DFT results

formula; case; functional; remark; result
amorphous Ti33.33O66.67; holes trapped by the film itself, mean value for the sites sampled; DFT-HSE06; "this method missed its lab check; a learned potential made the glass"; "vertical (Franck–Condon) +1 → 0 transition level above the VBM 2.78 eV; vertical CTL (+1 → 0) depth from the CBM 1.46 eV"
amorphous Zr2Al2O7; interstitial C, mean over sites; DFT-HSE06; "this method missed its lab check; a learned potential made the glass"; "vertical (Franck–Condon) -4 → -3 transition level above the VBM 2.53 eV; vertical CTL (-4 → -3) depth from the CBM 2.74 eV"
amorphous La2Si2O7; Ta on La's site, mean over sites; DFT-HSE06; "this method missed its lab check; a learned potential made the glass; only 3 of 6 sites gave a value"; "vertical (Franck–Condon) +1 → 0 transition level above the VBM 5.78 eV; vertical CTL (+1 → 0) depth from the CBM 0.02 eV; vertical (Franck–Condon) 0 → -1 transition level above the VBM 6.09 eV; vertical CTL (0 → -1) depth from the CBM -0.16 eV"
amorphous Hf12.5Al25O62.5; interstitial nitrogen atom (N_i), mean value for the sites sampled; DFT-HSE06; "this method missed its lab check; a learned potential made the glass"; "vertical (Franck–Condon) -1 → 0 transition level above the VBM 0.66 eV; vertical CTL (-1 → 0) depth from the CBM 5.07 eV; vertical (Franck–Condon) -2 → -1 transition level above the VBM 0.53 eV; vertical CTL (-2 → -1) depth from the CBM 5.20 eV; vertical (Franck–Condon) -2 → -3 transition level above the VBM 4.55 eV; vertical CTL (-2 → -3) depth from the CBM 1.18 eV"